Within rev-vdW-DF2, SiCO4 (space group Cmmm) (at 4 GPa) is found to have a calculated electronic band gap of 1.9 eV.

Ga3Al3N5P (space group P3m1) was studied in PET-MAD-S 1.6 (machine-learned potential), where its softest optical mode frequency at q = 0 (negative if unstable) equals 76.35 cm-1.